Simulation summary

G0W0+BSE predicts that monoclinic O8Se3Te (No. 6) has an exciton binding energy (lowest direct state) of 0.704 eV, a lowest dipole-allowed exciton energy of 4.473 eV, an absorption edge at α = 10 μm⁻¹ of 4.329 eV, a R(589 nm) of 13.33 % and an optical constant n at 589 nm of 2.150.
GGA-PBEsol gives a Te-on-Si substitution (TeSi) in C40 CrSi2 (No. 180) (substitution level 1/18) a substitutional energy of 4.48 eV.
GGA-PBEsol gives a Ga-on-Ge substitution (GaGe) in monoclinic Cu2GeSSe2 (No. 8) (substitution level 1/5) a density of states N(E) averaged over approximately E_F ± 0.4 eV of 0.257 states/eV per atom.
r2SCAN meta-GGA predicts that a film with its surfaces parallel to the (110) planes of O3SrTc (roughly 10 angstroms thick, using the ordered phase's crystallographic axes) has an EA of 3.10 eV.
GGA-PBEsol gives a (100) slab of tetragonal FeSiY (No. 129) (thickness t = 10.0 Å) an electron work function of 3.59 eV.
r2SCAN meta-GGA gives a Pb-on-Ti substitution (PbTi) in alpha-PbO2-type O2Ti (substitution level 1/8) an a-axis length of 4.600 angstrom, a length of lattice vector b of 5.590 angstrom, a lattice parameter c of 4.961 angstrom, a mean dopant-site bond length (CN = 6) of 2.140 angstrom and a change in cell volume per atom of 4.017 %.
r2SCAN+D3(BJ) predicts that hexagonal Au3BiCa2 (No. 191) (remark: doubtful) has a density of states N(E) averaged over approximately E_F ± 0.4 eV of 0.335 states/eV per atom.
HSE06 hybrid DFT predicts that a (010) slab of monoclinic ordered InP0.5As0.5 (No. 8) (thickness t = 10.6 Å) has an avg. NN distance r_NN of 2.560 angstrom, an extent of the slab's atomic coordinates along the surface normal of 9.084 angstrom and a shortest interatomic contact of 2.511 angstrom.
SevenNet-l3i5 (machine-learned potential) predicts that In substituting for Sb in AuSb (Pnma) (1 in 16) has a substitutional energy of -0.37 eV.
GGA-PBEsol gives a neutral C vacancy (next to 3 Ta and 2 W) in Ta3W5C3N5 (Pm) (32-atom cell) a density of states N(E) averaged over approximately E_F ± 0.4 eV of 0.426 states/eV per atom.
r2SCAN+rVV10 gives a (010) slab of orthorhombic MoW2 (No. 63) (thickness t = 13.3 Å) (remark: doubtful: it includes the strain energy of another functional's geometry) a surface energy γ of 3.64 J/m^2.
HSE06 hybrid DFT gives monoclinic Ca3P3STe2Y3 (No. 8) an average volume per atom of 26.0 Å^3/atom.
HISS gives K2Pb2AsSb (P3m1) a calculated E_gap of 0.64 eV.
SOGGA predicts that Na substituting for Si in orthorhombic PtSi (Pnma) (1 in 16) (remark: doubtful: it includes the strain energy of another functional's geometry) has a substitutional energy of 1.18 eV.
r2SCAN meta-GGA predicts that a (110) slab of tetragonal Pb3S2Se2Sn (No. 123) (thickness t = 14.9 Å) has a surface energy γ of 0.23 J/m^2.
SCAN predicts that a neutral vacant Si site (VSi) (site 4 of 7) in monoclinic Ge3Si7Sn2 (No. 6) (vs. pure elements, 24 atoms/cell) (remark: doubtful: it includes the strain energy of another functional's geometry) has a formation energy of 2.46 eV.